Computed values

| Compound | Space group | Case | Functional | Remark | Result |
|---|---|---|---|---|---|
| FePtCu2(100) | I-4m2 | film thickness 3.7 Å | GGA-PBEsol | doubtful | spin polarization near the Fermi level -56.31 % |
| K2TiFeO6 | P4mm | Nb_Ti, substituted fraction x = 1/4 | GGA-PBEsol | doubtful | spin polarization near the Fermi level 16.47 % |
| Fe4Pt4Ni(100) | I4/mmm | film thickness 4.0 Å | GGA-PBEsol | doubtful | spin polarization near the Fermi level -57.23 % |
| L10 TiAl | - | Co_Al, substituted fraction x = 1/16 | r²SCAN | - | spin polarization near the Fermi level 5.66 %; total spin magnetic moment of the cell 3.043 Bohr magnetons; highest spin moment of any atom 1.549 Bohr magnetons |